Crystal & Space group & Method & Remark & Magnetic moment [Bohr magnetons per atom] \\
\hline
BiCeHf$_{6}$O$_{32}$Si$_{8}$ & I-4, No. 82 & DFT (r2SCAN) & the magnetic order is undecided & 0.01 \\
C$_{3}$Ta$_{2}$Zr & Immm, No. 71 & DFT (r2SCAN) & - & 0.00 \\
hafnium pyroarsenate (HfAs$_{2}$O$_{7}$) & C2/c, No. 15 & DFT (r2SCAN) & - & 0.00 \\
Ba$_{3}$O$_{9}$Ru$_{2}$ & Cmcm, No. 63 & DFT (r2SCAN) & the magnetic order is undecided & 0.29 \\
Al$_{3}$Na$_{3}$Sb$_{4}$ & I-43d, No. 220 & DFT (r2SCAN) & - & 0.00 \\
Cu$_{15}$O$_{8}$ & R-3m, No. 166 & DFT (r2SCAN) & - & 0.00 \\
Ca$_{2}$MgTe$_{3}$ & C2/m, No. 12 & r2SCAN+rVV10 & - & 0.00 \\
HfO$_{12}$Ra$_{4}$TaZr$_{2}$ & P4/mmm, No. 123 & DFT (r2SCAN) & - & 0.00 \\
SiS2 & P42/nmc & r2SCAN+rVV10 & - & 0.00 \\
CoCsS$_{3}$SiZr$_{3}$ & R-3m, No. 166 & DFT (r2SCAN) & - & 0.00 \\
Cd$_{6}$Cs$_{4}$S$_{9}$ & P1, No. 1 & DFT (r2SCAN) & - & 0.00 \\
HMo$_{5}$TaTe$_{8}$ & P-1, No. 2 & DFT (r2SCAN) & - & 0.00 \\
K2SbAsF10 & P1 & r2SCAN+rVV10 & - & 0.00 \\
La3ErO6 & R-3 & DFT (r2SCAN) & 4f moments left out & 0.00 \\
BaCu$_{2}$Mg$_{2}$P$_{4}$Sr$_{2}$ & P-3m1, No. 164 & hybrid DFT (HSE06) & - & 0.00 \\
Li$_{2}$O$_{13}$Si$_{6}$ & P2$_{1}$/c, No. 14 & DFT (r2SCAN) & - & 0.00 \\
Au$_{13}$Cu$_{2}$Ni & I4/mmm, No. 139 & DFT (r2SCAN) & the magnetic order is undecided & 0.01 \\
CuIr$_{2}$Pt$_{2}$ & R-3m, No. 166 & DFT (r2SCAN) & - & 0.00 \\
BNTi$_{3}$ & Cmcm, No. 63 & DFT (PBEsol) & - & 0.00 \\
A15 Ta3Au & Pm-3n & DFT (r2SCAN) & the magnetic order is undecided & 0.11 \\
C$_{4}$LaNb$_{4}$ & I4/m, No. 87 & DFT (r2SCAN) & - & 0.00 \\
orthorhombic LaGaO3 & Pnma & DFT (r2SCAN) & - & 0.00 \\
O$_{7}$Ru$_{2}$Sr$_{2}$ & Cmc2$_{1}$, No. 36 & DFT (r2SCAN) & - & 0.00 \\
BaSc2Se4 & Pmmn & DFT (r2SCAN) & - & 0.00 \\
MgN$_{18}$Si$_{17}$Ti$_{36}$ & P-6m2, No. 187 & DFT (r2SCAN) & - & 0.00 \\
CN$_{5}$Zr$_{3}$ & Pmmm, No. 47 & DFT (r2SCAN) & - & 0.00 \\
AgCuSnTe$_{4}$Zn & I-4, No. 82 & r2SCAN+rVV10 & - & 0.00 \\
RbYHf2O6 & P21/m & r2SCAN+rVV10 & - & 0.00 \\
In$_{8}$Mg & I4/mmm, No. 139 & DFT-LDA & - & 0.00 \\
IO$_{4}$Y$_{3}$ & P4/mmm, No. 123 & DFT (r2SCAN) & - & 0.00 \\
LiAl2SbTe2 & Cmc21 & r2SCAN+rVV10 & - & 0.00 \\
Al$_{3}$Ga$_{5}$GeO$_{14}$ & C2/m, No. 12 & DFT (r2SCAN) & - & 0.00 \\